First-principles data

formula & symmetry & system & method & remark & result \\
\hline
Mo$_3$Ta$_3$C$_5$N & P2, #3 & - & HSE06 & - & average volume per atom 10.6 A^3/atom \\
Au$_2$Ta$_3$(001) surface & I4/mmm, #139 & 15.2 Å thick & LDA & doubtful: it includes the strain energy of another functional's geometry & surface energy 2.07 J m⁻² \\
TlBa$_2$PCl$_2$ & P$\bar{6}$m2, #187 & neutral point defect Tl$_{Ba}$, supercell size: 24 atoms, reference: pure elements & r2SCAN & - & formation energy 2.21 eV \\
IrZn8 & I4/mmm & (100) surface, 8.1 Å film & HSE06 & - & density of electronic states g(E) within roughly 0.2 eV on either side of the Fermi level 0.263 states/eV per atom \\